Computed values

transition-state theory on optB88-vdW//r2SCAN+rVV10 gives the reaction Ru(tmm)(CO)3 → Ru(tmm)(CO)2* + CO* (Ru(tmm)(CO)3 = tricarbonyl(trimethylenemethane)ruthenium) at a full inhibitor layer of pivalic acid (bound by tBuCOOH → C5H9O2* + ½ H2; 3.9 per nm²) on clean TiN(100) (1.78 nm² cell, gas at 10 Pa) (remark: not checked against measurements; from a constrained structure, not a true saddle; the reference layer relaxed to a lower form; with estimated vibrations) a decadic logarithm of the reaction probability per incident molecule at 250 °C of -58.8.